Within DFT (r2SCAN), a neutral V-on-Ga antisite in VRu2Ga in Fm-3m (32-atom cell) is found to have an electronic density of states near the Fermi level (within about 0.4 eV) of 0.529 states/eV per atom. Within hybrid DFT (HSE06), a neutral palladium-on-zirconium antisite defect (Pd_{Zr}) in Hf3Zr3PdSb2 in P31m (simulation box of 27 atoms) is found to have an electronic density of states near the Fermi level (within about 0.4 eV) of 0.543 states/eV per atom. Within r2SCAN+SOC, AuSnSb in P2_13 is found to have an electronic density of states near the Fermi level (within about 0.4 eV) of 0.360 states/eV per atom. Within DFT (r2SCAN), a phosphorus-on-carbon substitution (P_{C}) (site 2 of 4) in Ti4Ta3NbC8 in C2/m (x_P = 12.5%) is found to have an electronic density of states near the Fermi level (within about 0.4 eV) of 0.343 states/eV per atom. Within SCAN+rVV10, a calcium-on-yttrium substitution (Ca_{Y}) (16-fold site) in Y3Ru3Ga8 in C2/m (1 of 6 replaced) is found to have an electronic density of states near the Fermi level (within about 0.4 eV) of 0.482 states/eV per atom. A neutral selenium-on-sulfur antisite defect (Se_{S}) (site 2 of 5) in TiMo3S5Se3 in Cm (simulation box of 24 atoms) was studied in HSE06+D3(BJ), where its electronic density of states near the Fermi level (within about 0.4 eV) equals 0.163 states/eV per atom. A gallium-on-silicon substitution (Ga_{Si}) in nickel monosilicide in Pmmn (1 of 16 replaced) was studied in r2SCAN+SOC, where its electronic density of states near the Fermi level (within about 0.4 eV) equals 0.235 states/eV per atom. A neutral P-on-Pd antisite (10-fold site) in Y2Pd6P3 in P31m (33-atom cell) was studied in DFT (r2SCAN), where its electronic density of states near the Fermi level (within about 0.4 eV) equals 0.396 states/eV per atom. A neutral nitrogen-on-carbon antisite defect (N_{C}) in Nb4MoCN4 in P3m1 (simulation box of 40 atoms) was studied in r2SCAN+D3(BJ)-ATM+SOC, where its electronic density of states near the Fermi level (within about 0.4 eV) equals 0.136 states/eV per atom. A zinc-on-gallium substitution (Zn_{Ga}) in GaAlAs2 in P-3m1 (1 of 9 replaced) was studied in DFT (r2SCAN) (remark: doubtful), where its electronic density of states near the Fermi level (within about 0.4 eV) equals 0.339 states/eV per atom. A tungsten-on-molybdenum substitution (W_{Mo}) in Nb3MoRu in C2/c (1 of 6 replaced) was studied in hybrid DFT (HSE06), where its electronic density of states near the Fermi level (within about 0.4 eV) equals 0.336 states/eV per atom. Within hybrid DFT (HSE06), LaPdGaN in P4/nmm is found to have an electronic density of states near the Fermi level (within about 0.4 eV) of 0.279 states/eV per atom. Within hybrid DFT (HSE06), a substitutional lutetium impurity (Lu_{Nb}) in bcc columbium (1 of 32 replaced) is found to have an electronic density of states near the Fermi level (within about 0.4 eV) of 1.155 states/eV per atom. Nb2CrW2 in C2/m was studied in DFT (r2SCAN), where its electronic density of states near the Fermi level (within about 0.4 eV) equals 0.595 states/eV per atom and its alloy formation enthalpy from the C2/m parent compounds Cr3W2 and Nb3W2 equals 21.32 meV/atom. A neutral Rh vacancy in Rh2Ga5 in P-1 (28-atom cell) was studied in r2SCAN+SOC, where its electronic density of states near the Fermi level (within about 0.4 eV) equals 0.247 states/eV per atom. Within HSE12s, a ruthenium-on-iron substitution (Ru_{Fe}) in ScMnFe4 in F-43m (1 of 16 replaced) (remark: doubtful: the run may have ended in a false, metastable or unconverged electronic or spin state) is found to have an electronic density of states near the Fermi level (within about 0.4 eV) of 0.548 states/eV per atom, a spin polarization P close to the Fermi level of -34.86 %, a net spin magnetization integrated over the cell of 61.75 μB and a maximum atom-resolved spin moment of 4.494 μB. Within r2SCAN+rVV10, RhZn2Ga in P4/mmm is found to have an electronic density of states near the Fermi level (within about 0.4 eV) of 0.370 states/eV per atom. A gallium-on-tin substitution (Ga_{Sn}) (site 2 of 4) in La3Ru2Sn7 in P2/m (1 of 14 replaced) was studied in BEEF-vdW, where its electronic density of states near the Fermi level (within about 0.4 eV) equals 0.684 states/eV per atom. Within DFT (r2SCAN), a neutral germanium vacancy (V_{Ge}) in Hf3Ge in P1 (simulation box of 32 atoms) is found to have an electronic density of states near the Fermi level (within about 0.4 eV) of 0.834 states/eV per atom. Within DFT (LDA), CaTi2Ga4 in I4/mmm is found to have an electronic density of states near the Fermi level (within about 0.4 eV) of 0.683 states/eV per atom. Within HSEsol, B substituting for N in Y4CNSe2 in P2/m (1 in 4) is found to have an electronic density of states near the Fermi level (within about 0.4 eV) of 0.145 states/eV per atom. Within DFT (r2SCAN), a titanium-on-magnesium substitution (Ti_{Mg}) in Mg2VO4 in Fd-3m (1 of 8 replaced) is found to have an electronic density of states near the Fermi level (within about 0.4 eV) of 0.248 states/eV per atom, a spin polarization P close to the Fermi level of 99.53 %, a net spin magnetization integrated over the cell of 6 μB and a maximum atom-resolved spin moment of 1.449 μB. Within DFT (r2SCAN), Hf5Rh4Zn in P4/mmm is found to have an electronic density of states near the Fermi level (within about 0.4 eV) of 0.701 states/eV per atom. Au3In4Bi3 in P3m1 was studied in AM05, where its electronic density of states near the Fermi level (within about 0.4 eV) equals 0.421 states/eV per atom. A neutral yttrium-on-silver antisite defect (Y_{Ag}) (site 1 of 3) in YAg9Bi2 in C2/m (simulation box of 36 atoms) was studied in DFT (LDA), where its electronic density of states near the Fermi level (within about 0.4 eV) equals 0.442 states/eV per atom. A neutral silicon-on-molybdenum antisite defect (Si_{Mo}) in MoSi2O6 in C2/c (simulation box of 36 atoms) was studied in DFT (LDA), where its electronic density of states near the Fermi level (within about 0.4 eV) equals 0.239 states/eV per atom. A carbon-on-nitrogen substitution (C_{N}) in Mn2PdN in C2/m (1 of 8 replaced) was studied in DFT (r2SCAN), where its electronic density of states near the Fermi level (within about 0.4 eV) equals 0.415 states/eV per atom, its spin polarization P close to the Fermi level equals 3.35 %, its net spin magnetization integrated over the cell equals 0.442 μB and its maximum atom-resolved spin moment equals 3.607 μB. Within AM05, Mg3Sc3Rh2 in P-62m is found to have an electronic density of states near the Fermi level (within about 0.4 eV) of 0.750 states/eV per atom. Within rev-vdW-DF2, a lanthanum-on-yttrium substitution (La_{Y}) (20-fold site) in YCuAl2 in C2/m (1 of 9 replaced) is found to have an electronic density of states near the Fermi level (within about 0.4 eV) of 0.534 states/eV per atom. Within TM, a copper-on-palladium substitution (Cu_{Pd}) (site 2 of 3) in La2Pd4AuSb3 in C222 (1 of 12 replaced) is found to have an electronic density of states near the Fermi level (within about 0.4 eV) of 0.431 states/eV per atom. Within DFT (r2SCAN), a zinc-on-iron substitution (Zn_{Fe}) in Sr3CaFe4O12 in P4/mmm (1 of 8 replaced) is found to have an electronic density of states near the Fermi level (within about 0.4 eV) of 0.115 states/eV per atom, a spin polarization P close to the Fermi level of 20.92 %, a net spin magnetization integrated over the cell of 25.85 μB and a maximum atom-resolved spin moment of 3.296 μB. Within r2SCAN+SOC, a strontium-on-rhodium substitution (Sr_{Rh}) in WRh3 in P6_3/mmc (1 of 18 replaced) is found to have an electronic density of states near the Fermi level (within about 0.4 eV) of 0.740 states/eV per atom.